First-principles data

1. TiSi2 (titanium disilicide) (Cmcm, orthorhombic), unsupported nanowire of diameter 0.95 nm with its axis along [001], made, Ti6Si12 per period, 18 atoms in total: PBEsol on rescaled r2SCAN geometries (remark: its moments gain little, and may vanish with more k-points) largest atomic magnetic moment 0.00 μB
2. Ti2AlC (P63/mmc, hexagonal), mode I cleavage on (10-10), MAX-phase structure, a corrugated cut whose sides interlock by 0.88 Å, with Al outermost on both sides: r2SCAN meta-GGA (remark: r2SCAN probably overstates the clean faces' magnetism; this cut was chosen for its relaxed work, and a flat one may break fewer bonds) largest atomic magnetic moment (rigidly separated, far apart) 0.18 μB
3. C (carbon) (Fd-3m, cubic), (111) cleavage through a layer of interstitial H, H coverage 9.12 atoms nm⁻² or 1 per 2 primitive 1×1 cells, no net cell charge, cleavage through a 1.54 Å interlayer gap: r2SCAN meta-GGA (remark: the guests' form in the crystal is probably only metastable) largest atomic magnetic moment (at a rigid opening of 0.25 Å) 0.40 μB, largest atomic magnetic moment (at a rigid opening of 0.4 Å) 0.44 μB, largest atomic magnetic moment (at a rigid opening of 0.45 Å) 0.44 μB, largest atomic magnetic moment (at a rigid opening of 0.65 Å) 0.47 μB, largest atomic magnetic moment (at a rigid opening of 0.9 Å) 0.49 μB, largest atomic magnetic moment (at a rigid opening of 1.4 Å) 0.51 μB
4. TiN (titanium nitride) (Fm-3m, cubic), (100) cleavage through a layer of interstitial B, B sheet, 2.79 per nm² or 1 per 4 primitive cells of the plane, charge-balanced cell, separation between atomic planes 2.12 Å apart, outermost atoms Ti and N on either side: r2SCAN meta-GGA largest atomic magnetic moment (rigidly separated, far apart) 0.15 μB
5. Co (P63/mmc), cleavage through a sheet of Pt on Co sites in the (0001) plane, 4.78 Pt per nm² or 1 per 4 primitive cells of the plane, neutral cell, cut between atomic planes 1.98 Å apart: DFT (PBEsol) largest atomic magnetic moment (at a rigid opening of 0.25 Å) 1.75 μB, largest atomic magnetic moment (at a rigid opening of 0.45 Å) 1.76 μB, largest atomic magnetic moment (at a rigid opening of 0.52 Å) 1.77 μB, largest atomic magnetic moment (at a rigid opening of 0.65 Å) 1.77 μB, largest atomic magnetic moment (at a rigid opening of 0.9 Å) 1.78 μB, largest atomic magnetic moment (at a rigid opening of 1.4 Å) 1.78 μB
6. Ag (silver) (Fm-3m, cubic), freestanding 1.19-nm-thick (111)-oriented thin film, 5 atomic planes, ordered array of 6.9 N adatoms per nm² on the upper surface: r2SCAN meta-GGA (remark: magnetic here, unlike the bulk, perhaps spuriously; functionals differ widely on its moments; the adsorbed layer is unstable against desorbing as molecules) largest atomic magnetic moment 0.19 μB, lowest atomic magnetic moment (negative if opposed to the largest) 0.00 μB, net sum of the atomic magnetic moments (per 11-atom cell) 0.24 μB
7. Ti (P63/mmc), free-standing 3.01 nm thick (0001) film, 13 atomic layers: PBEsol on rescaled r2SCAN geometries (remark: functionals differ widely on its moments) largest atomic magnetic moment 0.10 μB, lowest atomic magnetic moment (negative if opposed to the largest) -0.02 μB, net sum of the atomic magnetic moments (per 13-atom cell) 0.16 μB
8. Nb3Al (triniobium aluminide) (Pm-3n, cubic), freestanding 1.24-nm-thick (100)-oriented thin film, 9-atomic-layer film, mixed Al–Nb termination at each surface: RPBE on rescaled r2SCAN geometries (remark: functionals differ widely on its moments) largest atomic magnetic moment 0.00 μB
9. Ni (nickel) (Fm-3m, cubic), freestanding 1.1-nm-thick (110)-oriented thin film, thickness of 9 atomic planes: r2SCAN on rescaled PBEsol geometries largest atomic magnetic moment 0.87 μB, lowest atomic magnetic moment (negative if opposed to the largest) 0.68 μB, net sum of the atomic magnetic moments (per 9-atom cell) 6.81 μB
10. RuAl (ruthenium aluminide) (Pm-3m, cubic), mode I cleavage on (311), split across an interplanar gap of 0.45 Å, exposing ruthenium on one face and aluminum on the opposite face: r2SCAN meta-GGA (remark: r2SCAN probably overstates the clean faces' magnetism) largest atomic magnetic moment (at a rigid opening of 0.8 Å) 0.53 μB, largest atomic magnetic moment (at a rigid opening of 1.05 Å) 0.69 μB, largest atomic magnetic moment (at a rigid opening of 1.4 Å) 0.82 μB, largest atomic magnetic moment (at a rigid opening of 1.9 Å) 0.90 μB, largest atomic magnetic moment (at a rigid opening of 2.6 Å) 0.98 μB, largest atomic magnetic moment (at a rigid opening of 3.6 Å) 1.01 μB
11. Ni2Si (Pnma), free-standing 0.47 nm diameter [100] nanowire, 8 atoms per repeat, as Ni5Si3: PBEsol on rescaled r2SCAN geometries (remark: functionals differ widely on its moments) largest atomic magnetic moment 0.21 μB, lowest atomic magnetic moment (negative if opposed to the largest) 0.00 μB, net sum of the atomic magnetic moments (per 8-atom cell) 0.43 μB
12. HfSi2 (hafnium disilicide) (Cmcm, orthorhombic), unsupported nanowire of diameter 0.58 nm with its axis along [100], made, Hf2Si4 per period, 6 atoms in total: RPBE on rescaled r2SCAN geometries largest atomic magnetic moment 0.13 μB, lowest atomic magnetic moment (negative if opposed to the largest) 0.01 μB, net sum of the atomic magnetic moments (per 6-atom cell) 0.39 μB